crystal & case & functional & remark & result \\
\hline
the aqueous oxidation of the Ga-As bond of GaCl2(H2O)-AsH2 (a cluster model of GaAs) by H2O2 & 3 further explicit waters, etchant at 1 mol/L, multistep oxidation & ωB97M-V/SMD//B3LYP-D4 & this method missed its lab check; the change with temperature is unreliable; B3LYP-D4 and ωB97M-V disagree, so the saddle may be misplaced; probably too high, as this functional overestimates saddles with a long O-O bond; the metal has fewer neighbors than in many solids, so may react far more easily than its film; the metal may hold too few waters; ωB97M-V's barriers on metals are below measured ones & Gibbs energy barrier at 80 °C (largest rise from the reactants or any minimum reached first) 117.1 kJ/mol; log10 of the Eyring rate per bond in s⁻¹ (80 °C, 1 mol/L of etchant) -4.5 \\
wet-etch step in which aqueous OH⁻ cleaves the Ge-H bond of the Ge cluster model GeH2(GeH3)-H & 3 further explicit waters, etchant at 1 mol/L, direct path with no adduct & ωB97M-V/SMD//B3LYP-D4 & this method missed its lab check; the change with temperature is unreliable; rough, as its top isn't a saddle; ωB97M-V's barriers for Ge and SiGe are far above those from measured etch rates & Gibbs energy barrier at 80 °C (largest rise from the reactants or any minimum reached first) 133.8 kJ/mol; log10 of the Eyring rate per bond in s⁻¹ (80 °C, 1 mol/L of etchant) -6.9 \\
In-O bond-breaking reaction in aqueous etching of In silicate by the F⁻ ion (cluster model In(OH)2(H2O)-OSi(OH)3) & 3 further explicit waters, etchant at 1 mol/L, a path on which the metal first binds the new group & ωB97M-V/SMD//B3LYP-D4 & this method missed its lab check; the change with temperature is unreliable; the metal has fewer neighbors than in many solids, so may react far more easily than its film; the metal may hold too few waters; ωB97M-V's barriers on metals are below measured ones; forms with a further bridge, which can be much lower, were left out & Gibbs energy barrier at 80 °C (largest rise from the reactants or any minimum reached first) 39.6 kJ/mol; log10 of the Eyring rate per bond in s⁻¹ (80 °C, 1 mol/L of etchant) 7.0 \\
aqueous cleavage of the Si-O bond of Si(CH3)3-OSi(OH)3 (a cluster model of a silylated oxide or low-k film) by HF with H3PO4 & 3 further explicit waters, etchant at 1 mol/L, its parts already together, direct path with no adduct & ωB97M-V/SMD//B3LYP-D4 & this method missed its lab check; the change with temperature is unreliable & Gibbs energy barrier at 80 °C (largest rise from the reactants or any minimum reached first) 102.7 kJ/mol; log10 of the Eyring rate per bond in s⁻¹ (80 °C, 1 mol/L of preassociated etchant) -2.3; Gibbs energy barrier at 160 °C (largest rise from the reactants or any minimum reached first) 119.2 kJ/mol; log10 of the Eyring rate per bond in s⁻¹ (160 °C, 1 mol/L of preassociated etchant) -1.4 \\
H2SO4-promoted Si–N hydrolysis of the silicon nitride model cluster Si(OH)3-NH2 in water & 3 further explicit waters, etchant at 1 mol/L, its parts already together, associative path & ωB97M-V/SMD//B3LYP-D4 & this method missed its lab check; the change with temperature is unreliable; ωB97M-V's Si-N barriers are far below those from measured etch rates & Gibbs energy barrier at 80 °C (largest rise from the reactants or any minimum reached first, even off the path) 30.4 kJ/mol; log10 of the Eyring rate per bond in s⁻¹ (80 °C, 1 mol/L of preassociated etchant) 8.4; Gibbs energy barrier at 160 °C (largest rise from the reactants or any minimum reached first, even off the path) 29.4 kJ/mol; log10 of the Eyring rate per bond in s⁻¹ (160 °C, 1 mol/L of preassociated etchant) 9.4 \\